Q: What does DFT-r2SCAN give for Ba₂La₃Ti₂Nb₂O₁₅ (space group P3̄c1, no. 165)?
A: The ρ_calc is 6.26 g/cm³, the decomposition energy (negative if stable) is 17 meV atom⁻¹, the cohesive energy (E_coh) is 6.80 eV/atom and the total DOS at the Fermi energy is 0.16 per eV per atom.

Task: estimate the DFT-r2SCAN result for tantalum vanadium carbide (TaV₂C₂) (space group R3̄m, no. 166).
Answer: ρ_calc 9.21 g/cm³, decomposition energy (negative if stable) 66 meV atom⁻¹, cohesive energy (E_coh) 7.10 eV/atom and total DOS at the Fermi energy 0.49 per eV per atom

Task: estimate the DFT-r2SCAN result for niobium ruthenium boride (Nb₅Ru₄B) (space group P2₁/m, no. 11).
Answer: ρ_calc 9.80 g/cm³, decomposition energy (negative if stable) 28 meV atom⁻¹, cohesive energy (E_coh) 6.74 eV/atom and total DOS at the Fermi energy 0.64 per eV per atom

Q: What does DFT-r2SCAN give for Hf2VN4 (space group Cmcm)?
A: The ρ_calc is 9.75 g/cm³, the decomposition energy (negative if stable) is 114 meV atom⁻¹, the cohesive energy (E_coh) is 6.74 eV/atom and the total DOS at the Fermi energy is 0.17 per eV per atom.

Q: What does r2SCAN+rVV10 give for Be₂(BO₃)(NO₃) (space group P1, no. 1)?
A: The ρ_calc is 2.18 g/cm³, the decomposition energy (negative if stable) is -24 meV atom⁻¹ and the cohesive energy (E_coh) is 5.57 eV/atom.

Q: What does DFT-r2SCAN give for intermetallic ZrMn₂Fe₆ (space group I4₁/amd, no. 141)?
A: The ρ_calc is 7.29 g/cm³, the decomposition energy (negative if stable) is 77 meV atom⁻¹, the cohesive energy (E_coh) is 4.46 eV/atom and the total DOS at the Fermi energy is 0.99 per eV per atom.

Q: What does r2SCAN+rVV10 give for niobium monophosphide (space group P6₃/mmc, no. 194)?
A: The ρ_calc is 6.47 g/cm³, the cohesive energy (E_coh) is 6.23 eV/atom and the total DOS at the Fermi energy is 0.347 per eV per atom.
In the lab, NbP (β, I41md) shows a density of 6.48 g/cm³.

Task: estimate the DFT-r2SCAN result for calcium tin oxide (Ca₈SnO₁₀) (space group Pmma, no. 51) (NSP calculation).
Answer: ρ_calc 3.68 g/cm³ and cohesive energy (E_coh) 5.55 eV/atom

Q: What does DFT-r2SCAN give for AlGe₃N₅ (space group C2/m, no. 12)?
A: The ρ_calc is 4.89 g/cm³, the decomposition energy (negative if stable) is 51 meV atom⁻¹ and the cohesive energy (E_coh) is 4.79 eV/atom.

Q: What does r2SCAN+rVV10 give for Sc3Se5 (space group C2/m)?
A: The ρ_calc is 4.59 g/cm³, the decomposition energy (negative if stable) is 39 meV atom⁻¹ and the cohesive energy (E_coh) is 5.08 eV/atom.

Task: estimate the r2SCAN+rVV10 result for silver gold ruthenium selenide (AgAuRu₂Se₅) (space group Pca2₁, no. 29).
Answer: ρ_calc 8.91 g/cm³, decomposition energy (negative if stable) 64 meV atom⁻¹ and cohesive energy (E_coh) 4.10 eV/atom

Task: estimate the DFT-r2SCAN result for tantalum cobalt boride (TaCoB₂) (space group Pnma, no. 62).
Answer: ρ_calc 11.56 g/cm³, decomposition energy (negative if stable) 18 meV atom⁻¹, cohesive energy (E_coh) 6.88 eV/atom and total DOS at the Fermi energy 0.33 per eV per atom